non-crystalline In–Ga–Zn oxide with [In]:[Ga]:[Zn] = 1:1:4, In atom (bonded to 5 O; to 6 O without the defect; 3.54 Å from the defect) at an O vacancy (charge 0; the missing O was bonded to 4 Zn; nearest metals Zn at 1.5 Å, Zn at 1.8 Å, Zn at 1.9 Å, Zn at 3.2 Å and Zn at 3.3 Å) by HSE06 on r2SCAN geometries (remark: such values missed their lab check, which had only other elements; a learned potential made the glass) => C_Q(¹¹⁵In) -196 MHz